DFT results

[r²SCAN with HSE06 band edges] cubic calcium difluoride, calcium-site rhodium (Rh_Ca) (remark: less sure for a partly filled d or f shell; an unsure finite-size correction; a charge may not be stable; the host's gap may be too narrow): E(2−/3−) - E_VBM = 8.35 eV, E_CBM - E(2−/3−) = 1.10 eV
[r²SCAN+rVV10] (Mg, Si)-codoped w-Al0.67Sc0.33N with Mg on 2.08% and Si on 2.08% of cation sites, stress-free, one quasi-random Al30Sc16SiMgN48 cell (remark: this method missed its lab check): thickness-mode electromechanical coupling coefficient kt² = 20.9 %
[r²SCAN molecular dynamics] gallium(III) phosphide (space group F-43m), recoil event initiated on the gallium sublattice, bonded to 4 P, 144-atom cell at 0 K, kicked along [-1 -0.72 0.65], 11° from pointing at a bonded neighbour, on a line that passes 0.5 Å from the P atom 2.3 Å ahead, one trajectory after a recoil of 17.2 eV: recoil atom kinetic energy after 59.14 fs = 1.24 eV, recoil atom kinetic energy after 85.96 fs = 0.81 eV, recoil atom kinetic energy after 131.19 fs = 0.08 eV, recoil atom kinetic energy after 197.68 fs = 0.57 eV, recoil atom kinetic energy after 290.87 fs = 0.80 eV, recoil atom kinetic energy after 436.85 fs = 0.13 eV
[DD-PBE0 on HSE06 geometries] wurtzite AlN (space group P63mc), Ge on Al's site next to Sc on Al's site, charge 0, spin 1/2, about C1 symmetry, nucleus: Al with 4 N at 1.88 to 1.89 Å, 3.17 Å from the atom with the most spin (remark: this charge is never the stable one): ²⁷Al quadrupolar coupling constant = 1.70 MHz, Voronoi spin population of the atom = 0.013 electrons